First-principles data

Formula & Symmetry & Case & Method & Remark & Result \\
\hline
Pd3Au13 & #38 & (111) face & r²SCAN & - & specific surface energy 1.00 J m-2 \\
CaMg4Zn2 & #65 & - & r²SCAN & - & net magnetic moment μ 0.00 μB per atom \\
Cu4Hg8PtGa3S16 & #82 & - & r²SCAN & - & B0 70 GPa \\
VCoAs & #62 & - & r²SCAN & - & shear modulus of elasticity 107 GPa; modulus of elasticity 266 GPa \\
SmFe2Al & Pmma & (001) surface & r²SCAN & on (001), next to Al, Fe and Sm & r2SCAN dissociative adsorption energy of N2 (adjacent fragments) -3.11 eV \\
Li3NdTe3 & #148 & - & r2SCAN+rVV10 & - & B0 29 GPa \\
Pt3Cr(SO4)4 & #2 & - & r²SCAN & - & calculated band-gap energy 2.10 eV \\
MgPd5Hg2 & #139 & - & r²SCAN & - & calculated band-gap energy 0.00 eV \\
HfTi2N3 & #71 & - & r²SCAN & - & shear modulus of elasticity 179 GPa; modulus of elasticity 442 GPa \\
Mg3Ga2S6 & R3 & - & HSE06 & - & calculated band-gap energy 3.21 eV \\
Ra3Co2O7 & #13 & - & HSE06 & - & calculated min. direct gap 1.35 eV \\
Sr6Cd5 & #139 & - & r²SCAN & - & net magnetic moment μ 0.00 μB per atom \\